First-principles data

Formula  System  Theory  Remark  Minimum energy thermochemically required for the reaction at 0 K [eV]
gas-phase dissociative ionization e⁻ + SiEt(NMe2)3 → Si(NMe2)3 + C2H5⁺ + 2 e⁻  -  B2GP-PLYP-D3(BJ)//ωB97X-D3(BJ)  not checked against measurements  11.76
gas-phase dissociative electron attachment e⁻ + FeCpH(CO) → FeCp(CO) + H⁻  -  B2GP-PLYP-D3(BJ)//ωB97X-D3(BJ)  not checked against measurements; spin-contaminated  2.11
gas-phase dissociative ionization e⁻ + Sn(O)Me2 → SnMe2⁺ + O + 2 e⁻  -  B2GP-PLYP-D3(BJ)//ωB97X-D3(BJ)  not checked against measurements  11.33
free-electron attachment to gas-phase Ga(AsH$_{3}$) producing the atomic gallium anion and neutral AsH$_{3}$  -  B2GP-PLYP-D3(BJ)//ωB97X-D3(BJ)  not checked against measurements; an atom's spin-orbit lowering may be too small  0.04
MoOCl⁺ + Br + 2e⁻ channel in electron ionization of gaseous MoOClBr  -  CCSD(T)//ωB97X-D3(BJ)  not checked against measurements; some of this molecule's thresholds have a large triples correction  12.08
gas-phase dissociative electron attachment e⁻ + SiMeF3 → SiF3 + CH3⁻  -  ωB97M-V//ωB97X-D3(BJ)  not checked against measurements  4.39
gas-phase dissociative electron attachment e⁻ + H2 → H⁻ + H  parent molecule: hydrogen  r2SCAN-D4//ωB97X-D3(BJ)  not checked against measurements  3.70
reaction C$_{3}$F$_{6}$(g) + e⁻ → CF$_{2}$CFCF$_{2}$⁺(g) + F⁻(g) + e⁻  parent molecule: hexafluoropropene  CCSD(T)//ωB97X-D3(BJ)  not checked against measurements  9.62
F-loss channel forming LaF$_{2}$⁻ in DEA to gaseous LaF$_{3}$  -  CCSD(T)//ωB97X-D3(BJ)  not checked against measurements  5.57
gas-phase electron-impact dissociative ionization e + MoCl$_{2}$(OH) → MoCl$_{2}$⁺ + OH + 2e  -  B2GP-PLYP-D3(BJ)//ωB97X-D3(BJ)  not checked against measurements  12.87
gas-phase ion-pair formation e⁻ + MoCp(CO)2 → Mo(CO)2⁺ + Cp⁻ + e⁻  -  B2GP-PLYP-D3(BJ)//ωB97X-D3(BJ)  not checked against measurements  9.90
gas-phase dissociative ionization e⁻ + AlCl(NMe2) → AlCl + NMe2⁺ + 2 e⁻  -  PBE0-D3(BJ)//ωB97X-D3(BJ)  not checked against measurements; a ground state's spin is unsure; the ion is taken intact, though it has a lower isomer  10.61
the gas-phase ion-pair formation e⁻ + WI → W⁺ + I⁻ + e⁻  -  B2GP-PLYP-D3(BJ)//ωB97X-D3(BJ)  not checked against measurements; includes a large, rough spin-orbit shift  7.72
gas-phase dissociative electron attachment e⁻ + MgEtCl → MgCl + C2H5⁻  -  B2GP-PLYP-D3(BJ)//ωB97X-D3(BJ)  not checked against measurements  2.67
the gas-phase ion-pair formation e⁻ + WFCl2 → WFCl⁺ + Cl⁻ + e⁻  -  B2GP-PLYP-D3(BJ)//ωB97X-D3(BJ)  not checked against measurements  8.97
H-loss channel forming AsI⁻ in DEA to gaseous AsHI  -  ωB97M-V//ωB97X-D3(BJ)  not checked against measurements  1.22
gas-phase dissociative electron attachment e⁻ + GaPhCl2 → GaCl2⁻ + Ph  -  B2GP-PLYP-D3(BJ)//ωB97X-D3(BJ)  not checked against measurements  0.74
gas-phase ion-pair dissociation e⁻ + Si(CF$_{3}$)F → Si(CF$_{3}$)⁺ (rearranged) + F⁻ + e⁻  -  PBE0-D3(BJ)//ωB97X-D3(BJ)  not checked against measurements  9.61
the gas-phase ion-pair formation e⁻ + GaF(OH) → Ga(OH)⁺ + F⁻ + e⁻  -  B2GP-PLYP-D3(BJ)//ωB97X-D3(BJ)  not checked against measurements  9.42
the gas-phase dissociative electron attachment e⁻ + Ga(vinyl)2 → Ga(vinyl) + C2H3⁻  -  ωB97M-V//ωB97X-D3(BJ)  not checked against measurements  1.00
gas-phase dissociative electron attachment e⁻ + Hf(SiH3)(OMe)3 → Hf(OMe)3⁻ + SiH3  -  PBE0-D3(BJ)//ωB97X-D3(BJ)  not checked against measurements  2.56
gas-phase dissociative ionization e⁻ + Ir(hfac)(CO) → Ir(hfac) + CO⁺ + 2 e⁻  hfac: hexafluoroacetylacetonato  PBE0-D3(BJ)//ωB97X-D3(BJ)  not checked against measurements  17.10
gas-phase dissociative electron attachment e⁻ + PtMe2(cod) → PtMe2⁻ + cod  cod: 1,5-cyclooctadiene  r2SCAN-D4//ωB97X-D3(BJ)  not checked against measurements  1.77
Cl-loss channel forming Sb(CF$_{3}$)Cl⁻ in DEA to gaseous Sb(CF$_{3}$)Cl$_{2}$  -  PBE0-D3(BJ)//ωB97X-D3(BJ)  not checked against measurements  1.28
Cl-loss channel forming BFCl⁻ in DEA to gaseous BFCl$_{2}$  -  ωB97M-V//ωB97X-D3(BJ)  not checked against measurements  3.78
gas-phase dissociative ionization e⁻ + GaMe(NiPr2) → Ga(NiPr2)⁺ + CH3 + 2 e⁻  -  r2SCAN-D4//ωB97X-D3(BJ)  not checked against measurements  8.02
reaction SbOCl(g) + e⁻ → SbCl⁺(g) + O⁻(g) + e⁻  -  PBE0-D3(BJ)//ωB97X-D3(BJ)  not checked against measurements  11.32
electron ionization of gaseous AlCl(AsH$_{3}$) with neutral loss of AlCl to leave AsH$_{3}$⁺ and 2 free electrons  -  r2SCAN-D4//ωB97X-D3(BJ)  not checked against measurements  9.81
the gas-phase ion-pair formation e⁻ + NbF5(CO) → NbF5⁻ + CO⁺ + e⁻  -  r2SCAN-D4//ωB97X-D3(BJ)  not checked against measurements  12.64
gas-phase dissociative electron attachment e⁻ + GeMe2Cl2 → GeMeCl2⁻ + CH3  -  B2GP-PLYP-D3(BJ)//ωB97X-D3(BJ)  not checked against measurements  0.51
the gas-phase dissociative ionization e⁻ + GeH(CF3) → GeH⁺ + CF3 + 2 e⁻  -  r2SCAN-D4//ωB97X-D3(BJ)  not checked against measurements  10.50
gas-phase dissociative ionization e⁻ + SnEt2Cl2 → SnEt2Cl + Cl⁺ + 2 e⁻  -  ωB97M-V//ωB97X-D3(BJ)  not checked against measurements  17.07